Ba₃Y₂MoO₉ [#164], neutral Ba vacancy (V_Ba) (site 1 of 2), 30-atom simulation cell | r²SCAN+rVV10 | total spin magnetic moment of the cell 2 Bohr magnetons | largest on-site spin moment 0.388 Bohr magnetons
Ca₅Ir₃O₁₂ [#189] | SevenNet-l3i5 (machine-learned potential) | ΔH_f -1.93 eV per atom